First-principles data

MgI2/HfSSe heterobilayer by r2SCAN+rVV10 with HSE06 band edges (remark: this method failed a lab check: barrier for holes) => valence band step from MgI2 to HfSSe 0.562 eV